Calculated properties

According to r2SCAN+rVV10, ferroelectric orthorhombic (Pca2_1) Hf0.5Zr0.5O2(001) sandwiched between RuAl(110) electrodes under short-circuit conditions (8 cation planes thick, ordered alloy, CsCl-type RuAl strained to fit the film, abrupt single-domain model, polarization counted from cubic fluorite, with 1/2 O added and 1/2 H added for each outermost cation at its top interface, polarized away from the top interface, at the interface that the polarization points toward) (remark: not checked against measurements; the film reconstructed here) has a number of contacts per unit area between film O and electrode Al atoms of 5.0 per nm², a minimum distance between O in the film and Al in the electrode of 1.83 angstrom, an average length of interfacial contacts between O atoms of the film and Al atoms of the electrode of 1.92 angstrom, a number of contacts per unit area between film O and electrode Ru atoms of 6.3 per nm², a minimum distance between O in the film and Ru in the electrode of 2.16 angstrom and an average length of interfacial contacts between O atoms of the film and Ru atoms of the electrode of 2.30 angstrom.